Calculated properties

CuCo (space group No. 187)
functional: GGA-PBEsol
elastic constant C12: 182.0 GPa
elastic constant C13: 104.3 GPa
elastic constant C33: 332.1 GPa
elastic constant C44: 53.40 GPa
largest spin moment on one atom: 1.592 μB